| Crystal | Space group | System | Theory | Remark | Result |
|---|---|---|---|---|---|
| O-covered W(110) (0.50 ML, threefold sites, 2×1) | - | surface W atom (bonded to 2 O, H and 10 W; 1.2 Å below the adsorbate-free surface's top heavy atom) beside the adsorbed product of the step H2O → OH* + H* (H2O dissociates at a bond to H), coverage = 0.88/nm2 | PBEsol ΔSCF on r2SCAN+rVV10 geometries | its lab check passed, but had no case like this; the product may have lower forms | core-level W 4f7/2 binding energy (from the Fermi level, calibrated to one measured line) 31.72 eV; core-level W 4f7/2 binding-energy shift (relative to the substrate's own line) 0.33 eV |
| P21/c-phase ZrO$_{2}$ with an uncompensated oxygen-vacancy concentration of 1.56% of oxygen sites | - | in its most stable orientation for a coherent match to the (001) plane of the polar polymorph under -2% biaxial strain, Zr$_{32}$O$_{63}$ supercell | LDA | not checked against measurements | energy relative to the polar Pca21 film -23.0 meV per formula unit |
| amorphous Ga-Zn oxide (Ga:Zn = 1:2) | - | Zn atom (bonded to 4 O; to 3 O without the defect; 3.16 Å from the defect) at interstitial H (charge +1; as a hydroxyl; nearest metals Zn at 2.4 Å, Zn at 2.5 Å, Zn at 2.6 Å, Zn at 3.2 Å and Zn at 3.2 Å) | r2SCAN | not checked against measurements; a learned potential made the glass; without the cell's charged background, about 0.2 eV higher per unit of positive charge; with the core hole its sign may differ | initial-state Zn 1s binding-energy shift (relative to its element's mean in the defect-free film) 0.21 eV; initial-state Zn 1s binding-energy shift (relative to the same atom without the defect) -0.21 eV |
| the aqueous cleavage of the Ga-O bond of GaCl2(H2O)-OGa(OH)2(H2O) (a cluster model of Ga2O3) by F⁻ | - | 3 further explicit waters, etchant at 1 mol/L, a path on which the metal first binds the new group | PBE0-D3(BJ)/SMD//B3LYP-D4 | this method missed its lab check; the change with temperature is unreliable; the metal has fewer neighbors than in many solids, so may react far more easily than its film; the metal may hold too few waters; ωB97M-V's barriers on metals are below measured ones; forms with a further bridge, which can be much lower, were left out | log10 of the Eyring rate per bond in s⁻¹ (80 °C, 1 mol/L of etchant) 8.2 |
| GaAs | - | H$_{\mathrm{i}}$–Ga$_{\mathrm{As}}$, ground-state structure at each charge state q | HSE06 | - | lowest principal value of the elastic dipole (positive if it expands the crystal) (charge -1, Fermi level at the valence band top) 4.5 eV; middle principal value of the elastic dipole (positive if it expands the crystal) (charge -1, Fermi level at the valence band top) 5.6 eV; highest principal value of the elastic dipole (positive if it expands the crystal) (charge -1, Fermi level at the valence band top) 5.7 eV |
| Si | - | Mn$_{\mathrm{i}}$–Au$_{\mathrm{Si}}$, charge -1, spin 5/2, about C3v symmetry, nucleus: Au with 4 Si at 2.33 to 2.43 Å and 1 Mn at 2.52 Å, part of the defect, 2.52 Å from the atom with the most spin | r2SCAN on HSE06 geometries | transition-metal guests' couplings missed their lab check; sensitive to the k-mesh | isotropic ¹⁹⁷Au hyperfine coupling a 2.00 MHz; axial ¹⁹⁷Au hyperfine coupling b (A∥ = a + 2b) -0.96 MHz |
| rutile TiO$_{2}$ | - | H$_{\mathrm{i}}$–Mg$_{\mathrm{Ti}}$, charge 0, spin 1/2, about C1 symmetry, nucleus: Mg with 6 O at 2.02 to 2.09 Å, part of the defect, 2.09 Å from the atom with the most spin | PBEsol on HSE06 geometries | this charge is never the stable one | quadrupole coupling eQVzz/h of ²⁵Mg 2.09 MHz; net spin on the atom (in its Voronoi cell) -0.002 electrons |
| bixbyite-structure In$_{2}$O$_{3}$(111) surface hydroxylated with 3.4 bridge-bonded OH per nm² | - | reaction O-InMe2* → O-In(CH2)* + CH4 (hydrogen transfer between ligands; following O-H* + InMe3 → O-InMe2* + CH4; the grafted In is bonded to one O and one OH of the surface), cell cross-section 1.78 nm² parallel to the surface | transition-state theory on rev-vdW-DF2//r2SCAN+rVV10 | not checked against measurements; a spin crossing wasn't calculated; charge probably enters the slab's conduction band, so it's sensitive to the k-mesh and method | log10 of the rate constant of crossing the barrier in s⁻¹ (100 °C) -8.9; log10 of the rate constant of crossing the barrier in s⁻¹ (200 °C) -4.2; log10 of the rate constant of crossing the barrier in s⁻¹ (300 °C) -1.1; log10 of the rate constant of crossing the barrier in s⁻¹ (400 °C) 1.0 |
| Al$_{3}$Hf | I4/mmm | free-standing 2.96 nm thick (101) film, D0₂₂ structure, 33 atomic layers, Al-terminated on both faces with the cut 0.90 Å above the next Al layer | PBEsol on rescaled r2SCAN geometries | this method missed its lab check on elements' work functions; partly reconstructed from the ideal cut | work function 4.16 eV |
| Si2CN4 (silicon carbodiimide nitride) | Aea2, No. 41 | Er dopant on a C site | HSE06 | the host's gap may be too narrow; the carriers may be the host's own; not checked against measurements; 4f levels left out | transition level above valence band (0/-1) 2.54 eV; transition level below conduction band (0/-1) 3.24 eV |
| low-density a-InGaZnO$_{4}$ model with ρ = 4.75 g·cm⁻³ | - | O atom (neighbours Zn at 1.89 Å (which has 4 O), Zn at 2.01 Å (4 O), In at 2.07 Å (5 O)), melt-quench model no. 7, without defects, 1 eV smearing, energy calibration from the experimental ZnO peak position | LAK with a full core hole on r2SCAN geometries | not checked against measurements; a learned potential made the glass | peak cross-section of the O K-edge absorption (1st of 2 peaks) 0.90 Mb; peak cross-section of the O K-edge absorption (2nd of 2 peaks) 0.53 Mb |
| β-Si$_{3}$N$_{4}$(0001) surface terminated with 6.0 NH$_{2}$ and 6.0 NH per nm² | - | band of the twist of NH2 bonded to Hf and Si (mixed with the rock of NH2 bonded to Hf and Si; Si-N stretch of NH2 bonded to Si; the 2nd highest in wavenumber of 3 such; one mode per cell) at the reacting site after the step N-H* + HfBr4 → N-HfBr3* + HBr, cell covering 1.5 square nanometres | r2SCAN+rVV10 | such values missed their lab check in r2SCAN+rVV10; the product may have lower forms | harmonic wavenumber 878 cm-1 |
| W diffusion along the Σ19 (116)[1-10] symmetric tilt grain boundary in bcc Mo | - | - | r2SCAN | this method missed its lab check | activation energy including any defect formation (along [1-10]) 1.55 eV; activation energy including any defect formation (along [33-1]) 3.34 eV |
| clean Cu(110) | - | band of the symmetric Cu-N stretch of N bonded to two C and two Cu (mixed with the motion of the slab's own bonds; one mode per cell) at the reacting site after the step SiMe3(NMe2) → SiMe3* + NMe2*, cell covering 1.1 square nanometres | r2SCAN+rVV10 | such values missed their lab check in r2SCAN+rVV10; the product may have lower forms | harmonic wavenumber 305 cm-1; harmonic wavenumber with D in place of H 280 cm-1 |
| Ti5Si3 | P63/mcm | randomly placed Si vacancies, 6.2 per 100 lattice sites, or 17% of the Si sites, begun with parallel moments | PBEsol | relaxed without spin | root-mean-square displacement of the atoms from their lattice sites 0.12 Å; largest principal strain against the perfect crystal at equal volume (in any cell, uncertain by up to 2 points) 0.8 % |
| ZnO (110) slab, free-standing, with 10 cation monolayers, taken from bulk zinc blende (F-43m) ZnO | - | 2×2 slab supercell, top and bottom each binding 6 H$_{2}$O per 58 Å² cell, (hkl) in the 4.5 × 4.5 × 4.5 Å setting | r2SCAN+rVV10 | not checked against measurements | mean bond length of OH bound to 1 cation (at the surface) 1.93 Å; mean Bader charge of OH bound to 1 cation (at the surface) -0.69 e; mean bond length of OH bound to 2 cations (at the surface) 2.10 Å; mean Bader charge of OH bound to 2 cations (at the surface) -0.68 e; mean bond length of OH bound to 3 cations (at the surface) 2.04 Å; mean Bader charge of OH bound to 3 cations (at the surface) -0.65 e |
| monoclinic HfO$_{2}$ | - | Ta$_{\mathrm{Hf}}$–N$_{\mathrm{O}}$, charge -1, spin 1/2, on the O site with 4 Hf at a mean 2.20 Å, about C1 symmetry, nucleus: O with 2 Hf at 2.03 to 2.12 Å and 1 Ta at 2.09 Å, 2.09 Å from the atom with the most spin | r2SCAN on HSE06 geometries | - | net spin on the atom (in its Voronoi cell) 0.027 electrons |
| ordered Hf$_{0.5}$Zr$_{0.5}$O$_{2}$ | Pc | W$_{\mathrm{Hf}}$–Al$_{\mathrm{Zr}}$, polar orthorhombic phase, Hf and Zr in alternate (001) planes, charge +2, spin 1/2, about C1 symmetry, nucleus: Zr with 7 O at 2.06 to 2.30 Å, 3.64 Å from the atom with the most spin | DD-PBE0 on HSE06 geometries | - | quadrupole coupling eQVzz/h of ⁹¹Zr -17.5 MHz; net spin on the atom (in its Voronoi cell) -0.001 electrons |
| an O vacancy near the interface of HfO2/SiO2 on Si(001) | - | 3.6 Å into the amorphous HfO2 from interface 3, the second interface of SiO2 with HfO2, at a site bonded to 3 Hf | r2SCAN | one site in one model; a metastable level in HSE06; the same calculation in HSE06 missed its lab check | transition level above valence band of Si (+1/0) 0.33 eV |
| amorphous In-Zn oxide (In:Zn = 2:1) | - | O atom (bonded to 2 In and 2 Zn; 2.52 Å from the defect) at an O vacancy holding one H (charge -1; as H on metal; the missing O was bonded to 3 In and 1 Zn; nearest metals In at 1.9 Å, In at 2.1 Å, In at 2.6 Å, Zn at 2.7 Å and In at 2.9 Å) | r2SCAN | such values missed their lab check; a learned potential made the glass; it may ionize in a larger cell; metals trap two of the electrons, and in HSE06 such forms are almost never as stable as charge +1 | quadrupole coupling C_Q of ¹⁷O 3.02 MHz; field-gradient asymmetry η 0.36 |
| zinc-blende GaP | F-43m | Ca on Ga's site | r2SCAN | - | Bader charge of the Ca atom (defect charge 0) 1.40 e; Bader charge of the Ca atom (defect charge -1) 1.37 e |
| the reaction CH3OH* → CH3O* + H* on Ru(10-15) precovered with 5.9 C2H5 per nm² | - | 1.35 nm² cell | harmonic transition-state theory on RPBE//rev-vdW-DF2 | the layer has a lower arrangement that the search missed; the search may have missed a lower arrangement of the layer; any barrier to entering the layer is left out | log10 of the reaction probability per collision from the gas (300 °C, if the layer doesn't block it) -16.1 |
| amorphous multicomponent oxide with In, Ga and Zn cations in a mole ratio of 1:4:1 | - | O atom (bonded to 3 Ga; 3.21 Å from the defect) at interstitial H (charge +1; as a hydroxyl; nearest metals Zn at 2.4 Å, Ga at 2.6 Å, In at 2.7 Å, Ga at 2.9 Å and Ga at 3.3 Å) | HSE06 on r2SCAN geometries | such values missed their lab check; a learned potential made the glass | quadrupole coupling C_Q of ¹⁷O 5.74 MHz |
| layer of atomic F on the Si-terminated C49-TiSi2(021) surface | - | axes a < c < b, 4.9 F atoms/nm² | rev-vdW-DF2 | this method missed its lab check on pure metals; the real surface would probably be partly covered by its own adatoms | mean adsorption energy per F atom (F taken from gaseous HF minus ½ H2, negative if exothermic) -1.29 eV |
| bare Cu$_{2}$O(111) | - | band of the antisymmetric Cu-O stretch of O bonded to three Cu and Hf (one mode per cell) at the reacting site after the step HfCl4 → HfCl3* + Cl*, cell covering 1.2 square nanometres | rev-vdW-DF2 | another termination may be more stable; the product may have lower forms | mean length of the stretching bonds 1.862 Å |
| the gas-phase protolysis In(CH3O)2(CH3) + CH3OH → In(CH3O)3 + CH4 | - | - | transition-state theory with Eckart tunneling on PW6B95-D3(BJ)//ωB97X-D3(BJ) | the same calculation in ωB97M-V missed its lab check on rates | log10 of the rate constant in cm³ molecule⁻¹ s⁻¹ (100 °C, high-pressure limit) -25.1; log10 of the rate constant in cm³ molecule⁻¹ s⁻¹ (200 °C, high-pressure limit) -23.0; log10 of the rate constant in cm³ molecule⁻¹ s⁻¹ (300 °C, high-pressure limit) -21.5; log10 of the rate constant in cm³ molecule⁻¹ s⁻¹ (400 °C, high-pressure limit) -20.5 |
| amorphous multicomponent oxide with In, Ga and Zn cations in a mole ratio of 5:1:3 | - | metal atom (of those within 4 Å) whose 1s level changes most at interstitial H (charge +1) | HSE06 on r2SCAN geometries | such values missed their lab check; a learned potential made the glass; some sites aren't minima in HSE06; some sites include a lasting rearrangement of the glass | size of the quadrupole coupling C_Q of ⁶⁷Zn (mean over 8 sites where that is Zn) 25.8 MHz; size of the quadrupole coupling C_Q of ⁶⁷Zn (lowest of 8 sites where that is Zn) 17.4 MHz; size of the quadrupole coupling C_Q of ⁶⁷Zn (highest of 8 sites where that is Zn) 46.4 MHz; scatter (1σ) of the size of the quadrupole coupling C_Q of ⁶⁷Zn (over 8 sites where that is Zn) 10.7 MHz |
| amorphous indium gallium oxide (In:Ga = 1:5 in atomic ratio) with interstitial oxygen | - | at a site where it relaxes in charge state 0 to a peroxide ion, with O–Ga bonds of 2.00 and 2.09 Å on one O and 1.87 and 1.99 Å on the other | HSE06 | a learned potential made the glass; not checked against measurements, and a related check on crystals missed; a single hole may be bound too weakly; one site in one model; includes a lasting rearrangement of the glass | effective correlation energy U -1.16 eV |
| Si vacancy near the interface of pseudomorphic Ge on Si(001) | - | 3.4 Å into the Si from interface 1, at a site bonded to 4 Si, Fermi level at the VBM of Ge, against Si | HISS | one site in one model; not checked against measurements | formation energy (charge 0) 4.78 eV; formation energy (charge -2) 4.80 eV |
| aqueous [La(C6H5O2)(H2O)7]²⁺ | - | dodecahedral, singlet, ligand bound by 1 phenolic O, protonated at phenolic O; ligand, in any protonation state: catecholate | B3LYP-D4/C-PCM with 12 explicit outer waters | - | mean bond length from La to the ligand's phenolic O 2.425 Å; mean bond length from La to water 2.675 Å; number of hydrogen bonds donated to the outer waters 12; number of hydrogen bonds accepted from the outer waters 7 |
| outward diffusion of N at the Al-terminated γ-TiAl(110) surface | - | indices of the four-atom cell, 1.5 N atoms/nm², from its most stable site up to 2.15 Å deep to that on the surface | r2SCAN+rVV10 on rescaled rev-vdW-DF2 geometries | not checked against measurements; the slab may have a lower magnetic state | overall barrier (without zero-point energy) 2.04 eV |
| transition state of the gas-phase protolysis Rh(EtCp)(CO)2 + HBr → RhBr(CO)2 + EtCpH | - | singlet path; EtCpH: 1-ethylcyclopentadiene | ωB97X-D3(BJ) | - | magnitude of the imaginary frequency 1079 cm-1; total Hirshfeld charge on the first reactant's atoms 0.41 e |